RuO2 (P42/mnm), under +5.4% shear between [110] and [001] | HSE12s | near-Fermi-level density of states (DOS, window half-width ≈ 0.2 eV) 0.152 states/eV per atom
TiNiAl2 (Cmcm), on the lattice of ScNiAl2 | LDA | near-Fermi-level density of states (DOS, window half-width ≈ 0.2 eV) 0.694 states/eV per atom
Ag2MgBa (R-3m) | SOGGA | near-Fermi-level density of states (DOS, window half-width ≈ 0.2 eV) 0.534 states/eV per atom | mean Fermi speed 5.811 10⁵ m/s
SnInNb6 (Pm-3) | HSE06 | near-Fermi-level density of states (DOS, window half-width ≈ 0.2 eV) 1.220 states/eV per atom
CoZnSb (F-43m) | HSE06 | near-Fermi-level density of states (DOS, window half-width ≈ 0.2 eV) 0.494 states/eV per atom | mean Fermi speed 8.066 10⁵ m/s | shear modulus (VRH average) 43.38 GPa | E_VRH 116.2 GPa | elastic stiffness coefficient c11 176.9 GPa | elastic stiffness coefficient c12 92.08 GPa
PtNb2 (I4/mcm) | HSE06 | near-Fermi-level density of states (DOS, window half-width ≈ 0.2 eV) 0.643 states/eV per atom | shear modulus (VRH average) 105.0 GPa | E_VRH 273.9 GPa | elastic stiffness coefficient c11 366.5 GPa | elastic stiffness coefficient c12 187.9 GPa | elastic stiffness coefficient c13 130.9 GPa
ordered Sn0.25Ge0.75 (P-4m2), under +1.12% shear between [110] and [001] | r²SCAN | near-Fermi-level density of states (DOS, window half-width ≈ 0.2 eV) 0.033 states/eV per atom | strain energy E_s 0.508 meV per atom | shear component of the stress tensor 0.572 GPa
HfTaIn4 (P4/mmm), -1% biaxial strain in the (001) plane | WC+SOC | near-Fermi-level density of states (DOS, window half-width ≈ 0.2 eV) 0.435 states/eV per atom
Cu4ZnNb (F-43m) | r²SCAN | near-Fermi-level density of states (DOS, window half-width ≈ 0.2 eV) 0.773 states/eV per atom | directionally averaged bare plasma frequency 3.397 eV | ρ_0λ averaged over transport directions 13.59 10⁻¹⁶ Ω m²
AuAg2AsSe4 (I-4) | rev-vdW-DF2 | near-Fermi-level density of states (DOS, window half-width ≈ 0.2 eV) 0.142 states/eV per atom
ScMg2 (Cmcm) | r²SCAN | near-Fermi-level density of states (DOS, window half-width ≈ 0.2 eV) 0.682 states/eV per atom
Cu3In2 (P-3m1), on the lattice of Ag3In2 | PBEsol | near-Fermi-level density of states (DOS, window half-width ≈ 0.2 eV) 0.303 states/eV per atom | directionally averaged bare plasma frequency 6.043 eV | bare in-plane plasma frequency ω_p,ab 6.256 eV | Drude plasma frequency for light polarized along c 5.594 eV | ρ_0λ averaged over transport directions 13.70 10⁻¹⁶ Ω m² | ρλ figure of merit for basal-plane transport 12.76 10⁻¹⁶ Ω m²
Fe3VZr2 (R-3m), external pressure of 16 GPa | HSE06 (remark: doubtful) | near-Fermi-level density of states (DOS, window half-width ≈ 0.2 eV) 0.463 states/eV per atom | spin polarisation near the Fermi level 22.16 % | largest on-site spin moment 2.630 μ_B
ZrY2N3 (P-3m1), external pressure of 8 GPa | HSE12s | near-Fermi-level density of states (DOS, window half-width ≈ 0.2 eV) 0.159 states/eV per atom
TiVNi (I4mm), on the lattice of TiNbNi | r2SCAN+rVV10 | near-Fermi-level density of states (DOS, window half-width ≈ 0.2 eV) 0.858 states/eV per atom | mean Fermi speed 2.415 10⁵ m/s | directionally averaged bare plasma frequency 3.129 eV | bare in-plane plasma frequency ω_p,ab 3.234 eV | Drude plasma frequency for light polarized along c 2.909 eV | ρ_0λ averaged over transport directions 14.41 10⁻¹⁶ Ω m²
Ca2Au3Si (Pmm2), on the lattice of Sr2Au3Si | rMS-RPBEl | near-Fermi-level density of states (DOS, window half-width ≈ 0.2 eV) 0.540 states/eV per atom